Simulation summary

SevenNet-l3i5 (machine-learned potential) gives Ba2AlTaO6 (barium aluminum tantalate) (P4/mmm) a lowest optical-branch frequency at the BZ center (negative for an imaginary mode) of 91.77 cm^-1.
PET-MAD-S 1.6 (machine-learned potential) gives InAl2P2As (Imm2) a lowest optical-branch frequency at the BZ center (negative for an imaginary mode) of 74.83 cm^-1.
PET-OMat-S (machine-learned potential) predicts that CuPt-ordered GaP0.5As0.5 ((11-20) biaxial strain, ε = +0.75%) has a lowest optical-branch frequency at the BZ center (negative for an imaginary mode) of 66.74 cm^-1.
AM05 predicts that cubic tungsten(VI) oxide ((001) biaxial strain, ε = -1%) has a lowest optical-branch frequency at the BZ center (negative for an imaginary mode) of -305.4 cm^-1.
LDA predicts that TiW (Cmmm) has a lowest optical-branch frequency at the BZ center (negative for an imaginary mode) of 160.3 cm^-1.
PBEsol predicts that PbZrO3 (PZO) (P4mm) has a lowest optical-branch frequency at the BZ center (negative for an imaginary mode) of -57.73 cm^-1, a mean electronic dielectric constant ε_∞ of 6.200, a polarization-averaged long-wavelength refractive index of 2.490 and a birefringence n_∥ − n_⊥ relative to the optic axis of -0.073. In the lab, PbZrO3 (Pbam) shows an electronic permittivity of 4.8 and a refractive index of 2.18 (at 589 nm, middle principal value).
PET-OMat-S (machine-learned potential) gives D019 Ti3Ga (P63/mmc) ((0001) biaxial strain, ε = +0.75%) a lowest optical-branch frequency at the BZ center (negative for an imaginary mode) of 122.5 cm^-1.
LDA predicts that GaB2N2P (P3m1) (under an applied pressure of 5 GPa) has a lowest optical-branch frequency at the BZ center (negative for an imaginary mode) of 149.4 cm^-1.
PET-OMat-S (machine-learned potential) predicts that CoNi3GeSi (P3m1) has a lowest optical-branch frequency at the BZ center (negative for an imaginary mode) of 104.3 cm^-1.
vdW-DF gives rhombohedral bismuth (R-3m) (-1.5% equibiaxial strain in (0001), other strain components zero) a lowest optical-branch frequency at the BZ center (negative for an imaginary mode) of 93.09 cm^-1.
LDA predicts that Li5AlN2Te (P4/mmm) has a lowest optical-branch frequency at the BZ center (negative for an imaginary mode) of 106.1 cm^-1.
SevenNet-l3i5 (machine-learned potential) gives Al2GeSiO7 (Cm) a lowest optical-branch frequency at the BZ center (negative for an imaginary mode) of -40.54 cm^-1.
r2SCAN gives an ultrathin sheet of ordered W0.5Mo0.5Te2 a lowest optical-branch frequency at the BZ center (negative for an imaginary mode) of 74.21 cm^-1.
PBEsol predicts that Y2InGaO6 (R3) has a lowest optical-branch frequency at the BZ center (negative for an imaginary mode) of 143.3 cm^-1.
MACE-MPA-0 (machine-learned potential) gives PdRh2O4 (Fd-3m) a lowest optical-branch frequency at the BZ center (negative for an imaginary mode) of 86.15 cm^-1.
PET-OMat-S (machine-learned potential) gives Na3Bi (Fm-3m) a lowest optical-branch frequency at the BZ center (negative for an imaginary mode) of 67.09 cm^-1.
PBE+D3(BJ) gives ordered HfNCl0.5Br0.5 (Pmm2) a lowest optical-branch frequency at the BZ center (negative for an imaginary mode) of 58.71 cm^-1.
SevenNet-l3i5+D3(BJ) (machine-learned potential) gives wurtzite CdTe (P63mc) (+1.6% biaxial strain in the (0001) plane) a lowest optical-branch frequency at the BZ center (negative for an imaginary mode) of 23.55 cm^-1.
GFN1-xTB (tight binding) predicts that an ultrathin sheet of Mo3S4Se2 (isotropic in-plane strain of -1%) has a lowest optical-branch frequency at the BZ center (negative for an imaginary mode) of 90.64 cm^-1.
PBEsol gives CuAlC2O6 (R-3) ((0001) biaxial strain, ε = +0.75%) a lowest optical-branch frequency at the BZ center (negative for an imaginary mode) of 91.01 cm^-1.
PBE predicts that YAl2 (Fd-3m) (-0.5% biaxial strain in the (001) plane) has a lowest optical-branch frequency at the BZ center (negative for an imaginary mode) of 156.3 cm^-1.
PET-MAD-S 1.6 (machine-learned potential) predicts that Pb2MgSe2Te (P-3m1) has a lowest optical-branch frequency at the BZ center (negative for an imaginary mode) of 46.37 cm^-1.
PBEsol gives willemite-II Si3N4 (I-43d) a lowest optical-branch frequency at the BZ center (negative for an imaginary mode) of 273.1 cm^-1 and a mean electronic dielectric constant ε_∞ of 4.731. When Si3N4 (phase not stated) is measured, the electronic permittivity is 4.
PBEsol predicts that AgRu3 (Pm-3m) (using the Ru3Rh cell parameters) has a lowest optical-branch frequency at the BZ center (negative for an imaginary mode) of 136.2 cm^-1.
LDA predicts that AuGaBr4 (Cmmm) has a lowest optical-branch frequency at the BZ center (negative for an imaginary mode) of -35.42 cm^-1.
PBEsol predicts that PtPdSi2 (P21/m) has a lowest optical-branch frequency at the BZ center (negative for an imaginary mode) of 64.66 cm^-1.
PET-OMat-S (machine-learned potential) predicts that VGeSi (F222) has a lowest optical-branch frequency at the BZ center (negative for an imaginary mode) of 129.6 cm^-1.
PET-OMat-S (machine-learned potential) predicts that WMoB (P3m1) has a lowest optical-branch frequency at the BZ center (negative for an imaginary mode) of 156.9 cm^-1.
PET-OMat-S (machine-learned potential) predicts that TiPd3Al2 (P-3m1) has a lowest optical-branch frequency at the BZ center (negative for an imaginary mode) of 68.31 cm^-1.
PET-OMat-S (machine-learned potential) gives HfNb2O6 (C222) a lowest optical-branch frequency at the BZ center (negative for an imaginary mode) of 64.92 cm^-1.
SevenNet-0 (machine-learned potential) gives Ba2GeTe3 (P-3m1) a lowest optical-branch frequency at the BZ center (negative for an imaginary mode) of -93.19 cm^-1.
r2SCAN predicts that B2 MgTl (Pm-3m) (+1.5% biaxial strain in the (001) plane) has a lowest optical-branch frequency at the BZ center (negative for an imaginary mode) of 142.0 cm^-1.